Within rSCAN, Ru$_{2}$NiAl$_{3}$ in P$\bar{3}$m1, trigonal ((0001) biaxial strain, ε = +4.5%) is found to have a DOS near E$_{F}$ (about ±0.2 eV) of 0.238 states/eV per atom.
Within HSE06, CdZn$_{3}$Hg$_{2}$S$_{5}$Se in Cm, monoclinic is found to have a theoretical E$_{g}$ of 1.40 eV.
Sr2AuP in Fm-3m was studied in r2SCAN0, where its theoretical E$_{g}$ equals 1.66 eV.
HfTiGe2 in R-3m was studied in PBEsol, where its Debye temperature derived from elastic moduli equals 281.1 K.
Within PET-MAD-S 1.6+D3(BJ) (machine-learned potential), CdHgZn2Se4 in R3m is found to have a V/N of 25.5 Å3/atom.
WRu$_{3}$Si$_{4}$ in R3, rhombohedral was studied in PBEsol, where its V/N equals 13.2 Å3/atom.
ZrSnS3Te in P3m1 was studied in optB88-vdW, where its V/N equals 25.6 Å3/atom.
Within HSE06, Cu2CdGeTe4 in I-42m (+1.6% uniaxial strain along [001], other dimensions held) is found to have a theoretical E$_{g}$ of 0.69 eV.
Within r²SCAN, Ba$_{3}$SrNb$_{2}$O$_{9}$ in P$\bar{3}$m1, trigonal ((0001) biaxial strain, ε = -2.4%) (remark: without LO-TO splitting) is found to have a top zone-centre optical mode of 842 cm^-1.
Within r2SCAN+rVV10, CsVOBr$_{3}$Cl in P1, triclinic (keeping the RbVOBr$_{3}$Cl lattice) is found to have an average distance from each atom to its closest neighbor of 2.290 Å and an average distance from the Cs site to its 14 nearest neighbors of 3.661 Å.
AuInPd2 in Pmm2 was studied in HSE06, where its formation energy equals -0.42 eV atom⁻¹.
Within HSE06+D3(BJ), AlAsSiS in P3m1, trigonal is found to have a formation energy of -0.56 eV atom⁻¹.
Within rVV10, CuH$_{4}$WNS$_{4}$ in I$\bar{4}$, tetragonal is found to have an electron effective mass of 2.35 m_0.
Within r2SCAN+D3(BJ), ordered In$_{0.75}$Al$_{0.25}$P$_{0.5}$As$_{0.5}$ in Amm2, orthorhombic (uniaxial strain ε = +0.5% along [001]) is found to have a total energy per atom referenced to zero strain of 0.122 meV/atom and a uniaxial tensile stress (negative in compression) of 0.312 GPa.
Ga$_{3}$BP$_{4}$ in Amm2, orthorhombic was studied in PBEsol, where its V/N equals 17.8 Å3/atom.
Within PET-OMat-S+D3(BJ) (machine-learned potential), AlPS$_{2}$Se$_{2}$ in C2, monoclinic is found to have a frequency of the lowest Γ-point optical mode (negative values denote imaginary frequencies) of 55.65 cm^-1.
Cr$_{3}$N$_{2}$ in R$\bar{3}$m, rhombohedral was studied in SevenNet-0 (machine-learned potential), where its formation energy equals -0.48 eV atom⁻¹.
Nb$_{3}$Ru$_{2}$Mo$_{2}$ in R$\bar{3}$m, rhombohedral was studied in WC, where its DOS near E$_{F}$ (about ±0.2 eV) equals 0.980 states/eV per atom.
Ag$_{2}$LiAsTeSe$_{3}$ in P1, triclinic was studied in HISS+SOC, where its theoretical E$_{g}$ equals 1.56 eV.
Within r2SCAN+D4, Cs$_{3}$SbS$_{3}$ in R3m, rhombohedral (remark: without LO-TO splitting) is found to have a top zone-centre optical mode of 338 cm^-1.
Gd3AlC in Pm-3m (-1.2% biaxial strain in the (001) plane) was studied in HSEsol, where its DOS near E$_{F}$ (about ±0.2 eV) equals 0.329 states/eV per atom, its spin polarization around the Fermi energy equals -23.08 %, its highest spin moment of any atom equals 7.027 μB, its total energy per atom referenced to zero strain equals 4.219 meV/atom and its average in-plane normal stress (+ tensile, − compressive) equals -2.412 GPa.
In the lab, unstrained HfO2 (phase not stated) shows a refractive index of 2.08 (at 480 nm). Within HSE06+BSE, polar orthorhombic hafnium dioxide in Pca2$_{1}$, orthorhombic (under uniaxial strain of -3% in the [010] direction, other dimensions fixed) is found to have an index of refraction at 589 nm (excitons included) of 2.255.
Within PBEsol, MgZr2Zn in P4mm is found to have an electron-phonon resistivity at 300 K of 43.6 μΩ-cm.
La$_{3}$As$_{2}$P in P$\bar{3}$m1, trigonal was studied in PBEsol, where its single-crystal elastic constant C33 equals 112.2 GPa, its single-crystal elastic constant C44 equals 59.22 GPa, its ν$_{H}$ equals 0.253, its polycrystalline longitudinal sound velocity equals 4.695 km/s, its polycrystalline transverse sound velocity equals 2.699 km/s and its Debye temperature derived from elastic moduli equals 294.2 K.